Simulation summary

| Crystal | Space group | Functional | Lowest optical phonon at the zone centre (negative if imaginary) [cm⁻¹] |
|---|---|---|---|
| HfZr3Nb | P-1 | PBEsol | 46.35 |
| VRh3Ga2 | P4/mmm | PBEsol | 92.29 |
| WMoAl2N4 (tungsten molybdenum aluminum nitride) | #156 | PBEsol | 73.54 |
| Ti3ZnAl | Cmcm | PBEsol | 119.6 |
| CaCoTeO5 | #15 | PBEsol | -53.22 |
| YNpSb2 (yttrium neptunium antimonide) | #123 | PET-OMat-S (machine-learned potential) | 53.94 |
| MgHg2SeTe2 | #8 | PET-MAD-S 1.6 (machine-learned potential) | 20.42 |
| KRhF6 (potassium rhodium fluoride) | #166 | SevenNet-l3i5 (machine-learned potential) | -41.62 |